| Formula | Space group | System | Method | Result |
|---|---|---|---|---|
| Pt3NiSi4 | Pmc21 | biaxial ε∥ = +1.5%, (001) plane | PBE | unit-cell edge length a 3.611 Å; unit-cell edge length b 12.07 Å; cell parameter along the c axis 5.442 Å; density ρ 10.59 g/cm³; average nearest-neighbor distance ⟨dNN⟩ 2.401 Å; shortest bond length from Ni to its first coordination sphere 2.377 Å |
| CuNbO3 | R-3c | biaxial ε∥ = -2%, (0001) plane | PBE | unit-cell edge length a 5.106 Å; cell parameter along the c axis 14.75 Å; density ρ 6.117 g/cm³; average nearest-neighbor distance ⟨dNN⟩ 1.966 Å; shortest bond length from O to its first coordination sphere 1.954 Å; first-shell O bond distance (max.) 2.010 Å |